Computed values

RPBE//r2SCAN+rVV10 run on H-covered 4H-SiC(000-1) face (H:C = 1:1 in the top layer) after 9.2 H per nm² are replaced by Br, removal of one surface atom as CBr4(g), 0.98 nm² supercell (remark: not checked against measurements; a rebuilt layer, which a real surface needn't reach; an upper bound; on the hexagonally stacked one of this polytype's two terraces) finished: minimum removal energy over the sites sampled, any ligands coming from the surface = 4.97 eV
rev-vdW-DF2//r2SCAN+rVV10 run on rearranged form of hydroxylated tetragonal SrTiO3(001), SrO-ended, with OH that bridge two Sr and lattice OH, after replacing 6.6 OH per nm² by Cl, removal of one surface atom as SrCl2(g), 1.21 nm² cell (remark: not checked against measurements; a rebuilt layer, which a real surface needn't reach; an upper bound) finished: minimum removal energy over the sites sampled, any ligands coming from the surface = 3.57 eV
RPBE//r2SCAN+rVV10 run on GaN(0001) (0.75 ML OH and 0.25 ML H₂O filling the Ga top sites) + 1.9 HCl adsorbed per nm², removal of one surface atom as NH3(g), 1.05 nm² supercell (remark: not checked against measurements; a rebuilt layer, which a real surface needn't reach; an upper bound; the polar slab has an unscreened field; the starting surface has a lower form) finished: minimum removal energy over the sites sampled, any ligands coming from the surface = 0.37 eV
r2SCAN+rVV10 run on Ge(111), with one Cl on each top Ge atom, after adsorbing 21.7 O per nm², removal of one surface atom as GeO(g), 1.25 nm² cell (remark: not checked against measurements; a rebuilt layer, which a real surface needn't reach; an upper bound) finished: minimum removal energy over the sites sampled, any ligands coming from the surface = 7.49 eV
r2SCAN+rVV10 run on Ag(100) surface carrying 9.0 adsorbed oxygen atoms per nm², with no termination before adsorption, removal of one surface atom as Ag(g), 1.33 nm² supercell (remark: not checked against measurements; a rebuilt layer, which a real surface needn't reach; an upper bound) finished: minimum removal energy over the sites sampled, any ligands coming from the surface = 3.57 eV
RPBE//r2SCAN+rVV10 run on Cl-covered buckled-dimer Si₀.₅Ge₀.₅(100)-p(2×2) (4.9 Cl per nm², starting from the bare surface), removal of one surface atom as GeCl(g), 1.23 nm² supercell (remark: not checked against measurements; an upper bound; one random arrangement of the alloy) finished: minimum removal energy over the sites sampled, any ligands coming from the surface = 3.68 eV
RPBE//r2SCAN+rVV10 run on F-covered Si(111) at 19.5 F atoms/nm², starting from the clean (2×2) reconstruction with adatoms and rest atoms, removal of one surface atom as SiF3(g), 1.53 nm² supercell (remark: not checked against measurements; a rebuilt layer, which a real surface needn't reach; an upper bound) finished: minimum removal energy over the sites sampled, any ligands coming from the surface = 2.04 eV
r2SCAN+rVV10 run on Au(100) surface carrying 3.0 adsorbed iodine atoms per nm², with no termination before adsorption, removal of one surface atom as AuI3(g), 1.34 nm² supercell (remark: not checked against measurements; an upper bound) finished: minimum removal energy over the sites sampled, any ligands coming from the surface = 5.69 eV